Computed values

Crystal, Symmetry, Case, Method, Work function [eV]
V4WRu, Cmmm, "(100) slab, thickness t = 4.2 Å", r²SCAN+SOC, 4.6